| formula | space group | system | method | remark | result |
|---|---|---|---|---|---|
| MgZnHfO4 (magnesium zinc hafnium oxide) | P4_122, no. 91 | - | HSE06 hybrid DFT | - | theoretical minimum vertical gap between the valence and conduction bands 5.28 eV |
| K4SnSe4 | Pnma | - | r2SCAN meta-GGA | - | enthalpy of formation -1.21 eV atom⁻¹ |
| Sc6N5 (scandium nitride) | C2/m, no. 12 | - | r2SCAN meta-GGA | - | bulk elastic modulus 175 GPa |
| SrPa2O6 | P-31m | - | HSE06 hybrid DFT | - | theoretical E_gap 5.11 eV |
| SnS2O8 | P2_1/c, no. 14 | - | r2SCAN meta-GGA | - | cell volume per atom 13.1 Å³/atom |
| PbCo7F16 (lead cobalt fluoride) | C2, no. 5 | - | r2SCAN+U | - | enthalpy of formation -2.34 eV atom⁻¹ |
| Cu6IrO8 (copper iridium oxide) | C2/m, no. 12 | - | r2SCAN meta-GGA | the magnetic order is undecided | net magnetic moment μ 0.05 μB per atom |
| Be2LiBO4 | Pc, no. 7 | (2 3 0) surface | r2SCAN meta-GGA | may be polar | surface formation energy 1.38 J m⁻² |
| K2Mo2O7 (potassium molybdenum oxide) | P-1, no. 2 | - | GGA-PBEsol | - | enthalpy of formation -2.12 eV atom⁻¹ |
| L12 AuPd3 | - | - | r2SCAN meta-GGA | - | enthalpy of formation -0.05 eV atom⁻¹ |
| Ti3V2As3 (titanium vanadium arsenide) | P6_3/mcm, no. 193 | (11-22) surface | r2SCAN+rVV10 | - | surface formation energy 1.68 J m⁻² |
| Ti7S8 (titanium sulfide) | Amm2, no. 38 | - | GGA-PBEsol | - | energy relative to competing phases 80 meV per atom; total DOS at the Fermi energy 0.15 per eV per atom |
| Cu2TiO3 | C2/m | - | r2SCAN+U | - | enthalpy of formation -1.85 eV atom⁻¹ |
| Li-Cu-Al compound LiCuAl | P3m1, no. 156 | - | r2SCAN meta-GGA | - | volumetric mass density 4.12 g/cm3; cohesive energy Ec 3.26 eV atom⁻¹; total DOS at the Fermi energy 0.207 per eV per atom |
| AgIr(SO4)2 | C2/m | - | HSE06 hybrid DFT | - | theoretical minimum vertical gap between the valence and conduction bands 3.66 eV; bandgap calculated with spin–orbit coupling (SOC) 3.66 eV; volumetric mass density 5.19 g/cm3; energy relative to competing phases -16 meV per atom |
| Pd5Tl2Ge (palladium thallium germanide) | Pbam, no. 55 | - | r2SCAN meta-GGA | - | cell volume per atom 16.9 Å³/atom |